When a neutral B antisite on the Ga site in B1 Ga1 Mo2 in P6$_3$/mmc (32-atom supercell) is calculated with r2SCAN meta-GGA, the average nearest-neighbor outward relaxation at the defect site is -0.146 Å and the maximum atomic displacement in the host lattice is 0.153 Å.
When a neutral vacant Cl site in Cd1 Cl6 In1 Ti1 in P312 (27-atom supercell) is calculated with r2SCAN meta-GGA, the average nearest-neighbor outward relaxation at the defect site is 0.409 Å and the maximum atomic displacement in the host lattice is 0.462 Å.
We ran r2SCAN meta-GGA on a neutral vacant Te site (site 2 of 2) in Bi1 Ge3 Sc8 Te4 in R$\bar{3}$m (32-atom supercell) and found that its average nearest-neighbor outward relaxation at the defect site is 0.059 Å and its maximum atomic displacement in the host lattice is 0.069 Å.
When a neutral Ir antisite on the Te site in Ir1 La6 Te2 in P31m (27-atom supercell) is calculated with r2SCAN meta-GGA, the average nearest-neighbor outward relaxation at the defect site is -0.186 Å and the maximum atomic displacement in the host lattice is 0.623 Å.
When a neutral vacant Sr site in Ag1 O2 Sr1 in P4/mmm (32-atom supercell) is calculated with r2SCAN meta-GGA, the average nearest-neighbor outward relaxation at the defect site is 0.173 Å and the maximum atomic displacement in the host lattice is 0.193 Å.
When a neutral vacant Cl site in gallium(I) chloride (GaCl) in C2/m (32-atom supercell) is calculated with rVV10, the average nearest-neighbor outward relaxation at the defect site is 0.566 Å and the maximum atomic displacement in the host lattice is 1.548 Å.
When a neutral In vacancy in Ti2Pd2InGa in P-6m2 (36-atom cell) is calculated with r2SCAN meta-GGA, the average nearest-neighbor outward relaxation at the defect site is -0.206 Å and the maximum atomic displacement in the host lattice is 0.734 Å.
When a neutral vacant Hf site in Al1 Fe2 Hf1 in P4/mmm (32-atom supercell) is calculated with r2SCAN meta-GGA, the average nearest-neighbor outward relaxation at the defect site is -0.340 Å and the maximum atomic displacement in the host lattice is 0.341 Å.
When a neutral Hg vacancy in Hg2Sb2O7 in Fd-3m (44-atom cell) is calculated with r2SCAN meta-GGA, the average nearest-neighbor outward relaxation at the defect site is 0.383 Å and the maximum atomic displacement in the host lattice is 0.385 Å.
When a neutral Al vacancy (site 5 of 6) in Al2O3 in Pm (30-atom cell) is calculated with HSE06 hybrid DFT, the average nearest-neighbor outward relaxation at the defect site is 0.188 Å and the maximum atomic displacement in the host lattice is 0.371 Å.
We ran r2SCAN meta-GGA on a neutral C vacancy (site 4 of 4) in Hf6VC7 in C2/m (42-atom cell) and found that its average nearest-neighbor outward relaxation at the defect site is 0.189 Å and its maximum atomic displacement in the host lattice is 0.288 Å.
We ran DFT (PBEsol) on a neutral Zn antisite on the U site in Ba2 O6 U1 Zn1 in Fm$\bar{3}$m (40-atom supercell) and found that its average nearest-neighbor outward relaxation at the defect site is 0.003 Å and its maximum atomic displacement in the host lattice is 0.199 Å.
When a neutral Ge vacancy (site 12 of 14) in Ge7Si in Pm (64-atom cell) is calculated with r2SCAN meta-GGA, the average nearest-neighbor outward relaxation at the defect site is -0.576 Å and the maximum atomic displacement in the host lattice is 2.061 Å.
We ran r2SCAN meta-GGA on a neutral vacant Al site (next to 1 As and 3 P) in Al8 As1 P6 Sb1 in Amm2 (32-atom supercell) and found that its average nearest-neighbor outward relaxation at the defect site is -0.015 Å and its maximum atomic displacement in the host lattice is 0.296 Å.
We ran r2SCAN meta-GGA on a neutral Zn-on-Nb antisite in NbZn2Ga in P4/mmm (32-atom cell) and found that its average nearest-neighbor outward relaxation at the defect site is -0.018 Å and its maximum atomic displacement in the host lattice is 0.035 Å.
When a neutral vacant Pd site in Pd1 Sn1 Zr1 in P6$_3$/mmc (36-atom supercell) is calculated with r2SCAN meta-GGA, the average nearest-neighbor outward relaxation at the defect site is 0.011 Å and the maximum atomic displacement in the host lattice is 0.199 Å.